Sr2PdNpO6 (No. 12) was studied in r2SCAN shifted to the HSE06 gap, where its calculated onset above band gap equals 0.37 eV, its onset of direct absorption at 10 per μm equals 3.53 eV, its direct absorption at 589 nm equals 0.00 per μm and its efficiency of an ideal solar cell 0.5 μm thick by direct absorption equals 5.0 %.
Within r2SCAN shifted to the HSE06 gap, Ac2N2Te (No. 15) is found to have a calculated onset above band gap of 0.44 eV, an onset of direct absorption at 10 per μm of 2.83 eV, a direct absorption at 589 nm of 1.9 per μm and an efficiency of an ideal solar cell 0.5 μm thick by direct absorption of 18.1 %.
Ru2O2F3 (No. 15) was studied in r2SCAN shifted to the HSE06 gap, where its calculated onset above band gap equals 0.09 eV, its onset of direct absorption at 10 per μm equals 1.18 eV, its direct absorption at 589 nm equals 28 per μm and its efficiency of an ideal solar cell 0.5 μm thick by direct absorption equals 30.0 %.
Rb4PoSe (P4/mmm) was studied in r2SCAN+rVV10 shifted to the HSE06 gap, where its calculated onset above band gap equals 0.33 eV, its onset of direct absorption at 10 per μm equals 3.28 eV, its direct absorption at 589 nm equals 0.00 per μm and its efficiency of an ideal solar cell 0.5 μm thick by direct absorption equals 11.6 %.
Within r2SCAN+rVV10 shifted to the HSE06 gap, InSbS4 (No. 10) is found to have a calculated onset above band gap of 0.48 eV, an onset of direct absorption at 10 per μm of 2.24 eV, a direct absorption at 589 nm of 9.0 per μm and an efficiency of an ideal solar cell 0.5 μm thick by direct absorption of 19.1 %.
Within r2SCAN shifted to the HSE06 gap, Re3Se4Br (No. 14) is found to have a calculated onset above band gap of 0.14 eV, an onset of direct absorption at 10 per μm of 2.38 eV, a direct absorption at 589 nm of 0.00 per μm and an efficiency of an ideal solar cell 0.5 μm thick by direct absorption of 15.3 %.
MnTaO4 (P2/c) was studied in r2SCAN+U shifted to the HSE06 gap, where its calculated onset above band gap equals 0.02 eV, its onset of direct absorption at 10 per μm equals 2.63 eV, its direct absorption at 589 nm equals 0.00 per μm and its efficiency of an ideal solar cell 0.5 μm thick by direct absorption equals 16.4 %.
Tl3U2NpTe6 (No. 12) was studied in r2SCAN+rVV10 shifted to the HSE06 gap, where its calculated onset above band gap equals 0.12 eV, its onset of direct absorption at 10 per μm equals 1.14 eV, its direct absorption at 589 nm equals 10 per μm and its efficiency of an ideal solar cell 0.5 μm thick by direct absorption equals 28.5 %.
Within r2SCAN+rVV10 shifted to the HSE06 gap, CaSn2S5 (No. 2) is found to have a calculated onset above band gap of 0.07 eV, an onset of direct absorption at 10 per μm of 2.48 eV, a direct absorption at 589 nm of 2.4 per μm and an efficiency of an ideal solar cell 0.5 μm thick by direct absorption of 24.7 %.
Cs2Pb2BrCl5 (No. 38) was studied in r2SCAN shifted to the HSE06 gap+SOC, where its calculated onset above band gap equals 0.12 eV, its onset of direct absorption at 10 per μm equals 3.14 eV, its direct absorption at 589 nm equals 1.1 per μm and its efficiency of an ideal solar cell 0.5 μm thick by direct absorption equals 22.6 %.
Sr11Ge4N6 (No. 125) was studied in r2SCAN shifted to the HSE06 gap, where its calculated onset above band gap equals 0.32 eV, its onset of direct absorption at 10 per μm equals 0.98 eV, its direct absorption at 589 nm equals 27 per μm and its efficiency of an ideal solar cell 0.5 μm thick by direct absorption equals 9.4 %.
Within r2SCAN+rVV10 shifted to the HSE06 gap, HfP2S8 (No. 12) is found to have a calculated onset above band gap of 0.83 eV, an onset of direct absorption at 10 per μm of 3.22 eV, a direct absorption at 589 nm of 0.20 per μm and an efficiency of an ideal solar cell 0.5 μm thick by direct absorption of 9.2 %.